Calculated properties

NH2NH* → NH2N* + H* on W(110); rev-vdW-DF2 (remark: not checked against measurements); reaction energy relative to isolated adsorbed species, without coadsorbate interactions -0.66 eV
CHC(O)CF2O* → CHC(O)CFO* + F* on Cu(111); RPBE//rev-vdW-DF2 (remark: not checked against measurements); reaction energy relative to isolated adsorbed species, without coadsorbate interactions -0.90 eV
Si(100)-(2×1), with one H on each dimer atom, etch step (*Ge)(*Si)(*SiH)SiH + HCl(g) → (*Ge)(*SiH)SiHCl + *SiH (HCl breaking the Si-Si back bond; Ge in place of one of the site's Si neighbours), 1.18 nm² cell; rev-vdW-DF2//r2SCAN+rVV10 (remark: not checked against measurements; other bonds change too); reaction energy referenced to the separated reactants -0.23 eV
bare ruthenium(0001), reaction APTES → Si(OEt)2(C3H8N)* + OEt* (APTES = (3-aminopropyl)triethoxysilane), 1.01 nm² cell; RPBE//r2SCAN+rVV10 (remark: not checked against measurements); energy of the adsorbed products relative to the separated reactants 0.71 eV
OSiO(ads) → SiO(ads) + O(ads) on Si-terminated RhSi(011) (MnP type, axes b < a < c); RPBE//rev-vdW-DF2 (remark: not checked against measurements); reaction energy relative to isolated adsorbed species, without coadsorbate interactions 1.22 eV
non-crystalline SiO2 with 4.1 surface OH groups per square nanometer, reaction O-H* + Ru(tmm)(CO)3 → O-Ru(CO)3(tmm·H)* (Ru(tmm)(CO)3 = tricarbonyl(trimethylenemethane)ruthenium) at a full inhibitor layer of butanoic acid (bound by nPrCOOH + OH* → C4H7O2* + H2O; 3.4 per nm²), 1.45 nm² cell; ωB97M-V//r2SCAN+rVV10 (remark: not checked against measurements; one patch of a glass that a learned potential made; the slab has a lower form); energy of the adsorbed products relative to the separated reactants 0.52 eV
Ir(111) with 1.0 O/nm² on the terrace, etch step *Ir + *O → IrO(g) (the Ir is an adatom, and takes O from the terrace), 1.02 nm² cell; RPBE//r2SCAN+rVV10 (remark: not checked against measurements; its electronic state is in doubt; the open-shell product is less sure); energy change of reaction through to fully separated products 3.50 eV
non-crystalline TiO2 with 4.1 surface OH groups per square nanometer, reaction O-[C6H11]* + MoO2Cl2 → O-MoOCl2(O[C6H11])* at a full inhibitor layer of 3-hexyne (bound by hexyne + H* → C6H11*; 2.7 per nm²), 1.46 nm² cell; HSE06-D3(BJ)//r2SCAN+rVV10 (remark: not checked against measurements; one patch of a glass that a learned potential made); energy of the adsorbed products relative to the separated reactants -0.62 eV
breakdown of CH3N(CH)CH already adsorbed on Al/Ir-terminated IrAl(110) into CH3NCH* and CH*; optB88-vdW//rev-vdW-DF2 (remark: not checked against measurements); reaction energy relative to isolated adsorbed species, without coadsorbate interactions 0.45 eV
reaction Ta((CH3)3CN)(N(CH3)2)2(NH)* → Ta((CH3)3CN)(HN(CH3)2)(N(CH3)2)N* on N-terminated ε-TaN(10-11); rev-vdW-DF2 (remark: this method puts whole depositions too far uphill); reaction energy relative to isolated adsorbed species, without coadsorbate interactions -0.10 eV
amorphous HfO2 with an unpassivated surface, etch step SF4(g) → 2 F (each on 1 Hf) + SF2 (on 1 O) (SF4 breaking its S-F bond), 1.19 nm² cell; ωB97M-V//r2SCAN+rVV10 (remark: not checked against measurements; one patch of a glass that a learned potential made); reaction energy referenced to the separated reactants -3.65 eV
the reaction CH3NH* → CH3* + NH* on Si/Ti-terminated Ti5Si3(0001); r2SCAN+rVV10//rev-vdW-DF2 (remark: not checked against measurements; run without spin, with rev-vdW-DF2's change with spin added; the program warned about an electronic state); reaction energy relative to isolated adsorbed species, without coadsorbate interactions -2.14 eV
2×1 reconstruction of the clean Si(001) surface, reaction N (adatom) + Si (top layer) → N (top layer) + Si (adatom) (an adatom's exchange into the top layer), 2.36 nm² cell; rev-vdW-DF2//r2SCAN+rVV10 (remark: not checked against measurements; a bare dimer is flat rather than buckled in some state); ΔE_rxn 0.54 eV; ΔE_rxn, product at the best site found 0.25 eV
reaction Mo(N(CH3)2)4* → Mo(CH3NCH2)(N(CH3)2)3* + H* on Si-terminated hexagonal MoSi2(10-11); RPBE//rev-vdW-DF2 (remark: this method puts whole depositions too far uphill); reaction energy relative to isolated adsorbed species, without coadsorbate interactions -0.34 eV
the reaction Ni(EtCp)* + H* → Ni* + EtCpH* on Ni-terminated δ-Ni2Si(100) (axes b < a < c), EtCpH: 1-ethylcyclopentadiene; rev-vdW-DF2 (remark: this method puts whole depositions too far uphill); reaction energy relative to isolated adsorbed species, without coadsorbate interactions 0.11 eV
the reaction SiCl2SiCl3* → SiCl3* + SiCl2* on Si-terminated C54-TiSi2(111); optB88-vdW//rev-vdW-DF2 (remark: not checked against measurements); reaction energy relative to isolated adsorbed species, without coadsorbate interactions -0.15 eV
Cu2O(100) surface bearing 5.6 bridging OH groups per nm², representing the native oxide of copper, reaction O-H* + RuCpEt(CO)2 → O-Ru(C5H5)(CO)2* + C2H6 (RuCpEt(CO)2 = dicarbonyl(cyclopentadienyl)(ethyl)ruthenium), 1.43 nm² cell; optB88-vdW//r2SCAN+rVV10 (remark: not checked against measurements); energy of the adsorbed products relative to the separated reactants -0.82 eV; reaction energy from the separated reactants to the separated products -0.70 eV; by-product desorption energy 0.12 eV
CCHCHCHCO* → CCHCCHCO* + H* on Co(0001); RPBE//rev-vdW-DF2 (remark: not checked against measurements); reaction energy relative to isolated adsorbed species, without coadsorbate interactions 0.17 eV
hydrogen-passivated silicon (001) 2×1 surface having SB steps without rebonded edge atoms, reaction H* + H* → H2(g) (recombinative desorption) at two neighbouring atoms of a step's edge (Ge-H and Ge-H), 4.73 nm² cell; RPBE//r2SCAN+rVV10 (remark: not checked against measurements; a state with two lone dangling bonds may have a lower, spin-polarized form); reaction energy to the adsorbed products, before desorption 1.54 eV
non-crystalline Al2O3 with 7.2 surface OH groups per square nanometer, reaction O-H* + MoO2Cl2 → O-MoO2Cl* + HCl at a full inhibitor layer of phenol (bound by phenol + OH* → C6H5O* + H2O; 3.6 per nm²), 1.11 nm² cell; HSE06-D3(BJ)//r2SCAN+rVV10 (remark: not checked against measurements; one patch of a glass that a learned potential made; the separated products may be too high; the slab has a lower form); reaction energy from the separated reactants to the separated products -0.23 eV
amorphous SiOCN with 11% H (modelled as Si40O40N18C10H14), reaction Si-C + H2 → Si-H + H-C of one molecule with one Si-C bond, at one 1.98 Å bond picked for a low product, with the attacked Si bonded to 3 O and 1 C, and the leaving C to 2 H and 2 Si at angles of 101°, 102° and 140° to the bond; rev-vdW-DF2 on r2SCAN+rVV10 geometries (remark: the same calculation in r2SCAN+rVV10 missed its lab check on reaction energies; the glass is a bond-switching model); reaction energy ΔE referenced to the isolated molecule and the bare glass, negative if favorable -1.68 eV
amorphous SiCN:H with a hydrogen content of 39 at.% (simulation cell Si36N22C28H54), reaction Si-C + H2S → Si-SH + H-C of one molecule with one Si-C bond, at one 1.89 Å bond picked for a low transition state and for a low product, with the attacked Si bonded to 1 H, 1 N and 2 C, and the leaving C to 1 H and 3 Si at angles of 90°, 110° and 146° to the bond; rev-vdW-DF2 on r2SCAN+rVV10 geometries (remark: the same calculation in r2SCAN+rVV10 missed its lab check on reaction energies; the glass is a bond-switching model); reaction energy ΔE referenced to the isolated molecule and the bare glass, negative if favorable -1.59 eV
NiI* → Ni* + I* step on the mixed Al–Ni-terminated NiAl(110) slab; rev-vdW-DF2 (remark: this method puts whole depositions too far uphill); reaction energy relative to isolated adsorbed species, without coadsorbate interactions 0.18 eV
the reaction C2H5* → CH3CH* + H* on Co/Si-terminated CoSi2(110); rev-vdW-DF2 (remark: not checked against measurements); reaction energy relative to isolated adsorbed species, without coadsorbate interactions -0.07 eV